When Sb on Ga's site in ZnInGaO4 [R3m] (ordered model, charge +2) is calculated with HSE06 (remark: its small supercell probably lowers the symmetry), the on-site IFC of Sb (softest axis) is 42.9 eV/Å², the intermediate principal on-site spring constant k_mid of antimony is 43.2 eV/Å² and the Sb self-force constant along the stiffest principal axis is 43.3 eV/Å².
We ran PBEsol on cubic AlSb and found that its onsite force constant Φ_ii of the antimony atom along any direction is 8.7 eV/Å².